Formula; Symmetry; Case; Method; Remark; Result
RbCdAuS2; Pcca, No. 54; -; r2SCAN+rVV10; without LO-TO splitting; top zone-centre optical mode 350 cm^-1
paraelectric hexagonal YGaO3; -; -; r²SCAN; -; "optical dielectric constant 3.90; ionic permittivity 15.4; RI 1.98; Δn 0.016; normal-incidence reflectance below the band gap 0.107; high-frequency polarizability α∞ 7.26 Å³ per formula unit"
Mg2TeSe; R3m, No. 160; for T = 300 K; r2SCAN+rVV10; -; "ω at 50% κph accumulation (100 nm grains) 58 cm^-1; ω at 90% κph accumulation (100 nm grains) 100 cm^-1"
HgIn4P4S; R3m, No. 160; holes; r2SCAN with spin–orbit coupling; The undoped crystal's own electrons and holes change the coefficient by 10 μV/K or more up to 10¹⁸ per cm³ at 900 K, and the second set's often at heavier doping and lower temperature too. Those values hang on the gap, and on giving electrons and holes the same relaxation time. r2SCAN usually makes a gap too narrow. HSE06 gives these bands a gap of 1.16 eV; "thermoelectric power at 600 K and a carrier density of 1e+18 cm⁻³ 587 uV/K; thermoelectric power at 600 K and a carrier density of 1e+19 cm⁻³ 391 uV/K; thermoelectric power at 600 K and a carrier density of 1e+20 cm⁻³ 209 uV/K; thermoelectric power at 600 K and a carrier density of 1e+21 cm⁻³ 86 uV/K"